DFT results

* hexagonal tantalum niobium nitride Ta2Nb3N5 (P-6m2), neutral Nb vacancy (site 2 of 2), 40-atom cell, from the pure elements: DFT-r2SCAN E_f 4.0 eV
* monoclinic tantalum niobium chloride TaNbCl8 (C2): PBE+D3(BJ) atomic volume 24 Å^3/atom
* 6R-CaSi2, Al atom occupying a Si lattice site (site 1 of 2), 1 in 16: RPBE mean density of states in a window of roughly ±0.4 eV centred on E_F 0.184 states/eV per atom
* hexagonal InGaSTe (P-6m2): PBE+D3(BJ) atomic volume 28 Å^3/atom
* trigonal tin germanide SnGe2 (P3m1), neutral H at an interstitial site, 24-atom cell, Ge-rich: SevenNet-0 (machine-learned potential) E_f 0.6 eV
* monoclinic tantalum titanium carbide Ta2TiC3 (C2/m), N atom occupying a C lattice site (next to 6 Ta), under -0.75% of biaxial strain in the (11-20) plane ({110} on the underlying cubic axes), 1 in 12: DFT-PBE lattice constant a 5.399 Å, unit-cell edge length b 3.152 Å, c lattice constant 7.603 Å, average distance from the dopant site to its 6 nearest neighbors 2.257 Å, relative change in volume per atom -0.072 %
* trigonal GeSi3C3Sn (P3m1), neutral C vacancy (next to 3 Si and 1 Sn), 32-atom cell, from the pure elements: DFT-PBE (remark: doubtful) E_f 1.2 eV
* monoclinic Si2GeN4 (P21/m), C atom occupying a N lattice site (site 2 of 4), 1 in 16: DFT-r2SCAN total spin magnetic moment of the cell 0.999 Bohr magnetons, largest local magnetic moment (spin contribution) 0.386 Bohr magnetons